First-principles data

Crystal  Space group  System  Theory  Lowest optical phonon at the zone centre (negative if imaginary) [cm⁻¹]
Cd3BeSeTe3  R3m  -  r²SCAN  22.17
intermetallic NbPtAl2  P4/mmm  +0.75% strain applied along the [001] axis  SevenNet-l3i5 (machine-learned potential)  96.91
ScZr3C (scandium zirconium carbide)  Pm-3m  lattice parameters set to ScZr3O values  HSE  115.1
intermetallic Fe2Co  I4/mmm  -  r²SCAN  246.8
B4PAs2Sb  R3m  -  GFN1-xTB (tight binding)  77.89
ordered Hg0.5Cd0.5Te  P3m1  lattice parameters set to PbCdTe2 values  rVV10  -27.05
Pt2CaBP  I4mm  -  GGA-PBEsol  25.06
SrMg4Sc  F-43m  -  BEEF-vdW  98.57
intermetallic TiNbMoCu  F-43m  under biaxial strain of +0.5% in the (001) plane  HSEsol  178.2
SrAg2Se2 (strontium silver selenide)  P-3m1  -  PET-MAD-S 1.6 (machine-learned potential)  53.26
PtTiS2Se2  P3m1  -  rVV10  31.10
AlGa4PAs4  R3m  -  MACE-MPA-0 (machine-learned potential)  44.76